Computed values

r²SCAN run on SrSiN2 in P2_1/c (remark: without LO-TO splitting) finished: highest Γ-point phonon frequency = 1087 cm⁻¹